First-principles data

Formula, Symmetry, System, Theory, Remark, Result
ordered K0.5Rb0.5AlTe2, #10, -, TASK, -, calculated band gap 3.13 eV
Cd2SnSiBi4, I-42m, -, PBEsol, -, enthalpy of formation 0.21 eV per atom
ordered In0.5Al0.5P0.5Sb0.5, #26, -, HISS+SOC, -, "longitudinal sound speed in the polycrystalline material 5.047 km/s; speed of sound (shear waves, polycrystal) 2.822 km/s; Debye temperature Θ_D from the average sound velocity 312.8 K"
PtCoMoTa, #47, -, r2SCAN+rVV10, -, cell volume per atom 14.4 Å³/atom
KNaS, P63/mmc, -, DD-r2SCANH, -, calculated band gap 4.42 eV
Al3NiW2, #166, [0001] axis strained uniaxially by -4.5%, LDA, -, density of states N(E) averaged over approximately E_F ± 0.2 eV 0.388 states/eV per atom
GaInScN3, #156, [0001] axis strained uniaxially by +0.75%, r2SCAN, -, "energy relative to the unstrained structure 0.695 meV atom⁻¹; uniaxial stress (+ tensile, − compressive) 2.883 GPa"
PbFe2Ba3O9, #164, -, PET-OMat-S (machine-learned potential), not the ground state, softest optical mode frequency at q = 0 (negative if unstable) 94.38 cm⁻¹
HfZrMo2Si2, Cm, -, HSE06, -, enthalpy of formation -0.56 eV per atom
IO2F, #9, +2% biaxial strain parallel to (010), r2SCAN+D3(BJ), doubtful: it relaxed to a cell whose proportions differ from the given one's by over 8%, softest optical mode frequency at q = 0 (negative if unstable) 89.65 cm⁻¹
ordered Sc0.5Ga0.5N, #166, [0001] axis strained uniaxially by +1%, WC, -, calculated E_g^dir 2.679 eV
B6N2P2SbAs, #1, -, PBEsol, -, enthalpy of formation -0.15 eV per atom
SbNS, P21/c, -, rVV10, -, enthalpy of formation -0.14 eV per atom
SnGe5S2Te4, #8, -, PBEsol, -, enthalpy of formation -0.17 eV per atom
GaAg2LaS4, #82, -, r2SCAN, -, softest optical mode frequency at q = 0 (negative if unstable) 23.36 cm⁻¹
ordered CsO4I0.5Br0.5, #119, -, PET-OMat-S+D3(BJ) (machine-learned potential), -, cell volume per atom 21.6 Å³/atom